4H-SiC [P63mc], Co on C's site, 4H polytype, quasi-cubic (k) C site, charge +1, Co relaxed off the site, like an interstitial beside a vacancy by PBEsol (remark: from a small supercell, whose images affect the defect strongly; rough, as a distortion around the defect is nearly unstable) -> stretching force constant between Co and Si (the 2 nearest Si among the neighbors of Co and of its starting site) 12.5 eV/Å², stretching force constant between Co and Si (the 3rd nearest Si among the neighbors of Co and of its starting site) 11.7 eV/Å², stretching force constant between Co and C (the nearest C among the neighbors of Co and of its starting site) 4.2 eV/Å², stretching force constant between Co and C (the 2nd to 3rd nearest C among the neighbors of Co and of its starting site) 3.4 eV/Å², stretching force constant between Co and Si (the 4th nearest Si among the neighbors of Co and of its starting site) -3.1 eV/Å²